{"compound": "Al2SbAs", "space_group": "P-4m2, no. 115", "system": "La at the Al position (La_{Al}), an ordered alloy", "method": "DD-RSH-CAM", "remark": "this charge state isn't settled", "distance from the La atom to its nearest neighbour, As (charge +1) [Å]": 2.83, "displacement of the La atom from the lattice site (charge +1) [Å]": 1.11, "distance from the La atom to its nearest neighbour, As (charge 0) [Å]": 2.84, "displacement of the La atom from the lattice site (charge 0) [Å]": 0.93}
{"compound": "Ga7AlAs8", "space_group": "F-43m, no. 216", "system": "La at the Al position (La_{Al}), an ordered alloy", "method": "HSE06", "remark": "this charge state isn't settled", "distance from the La atom to its nearest neighbour, As (charge +1) [Å]": 2.79, "displacement of the La atom from the lattice site (charge +1) [Å]": 1.02}